Simulation summary

Compound & Space group & Case & Method & Theoretical VBM–CBM gap [eV] \\
\hline
ordered Hf2AuAl0.5In0.5 & P4/mmm, no. 123 & 1/1 superlattice & PBEsol & 0.0 \\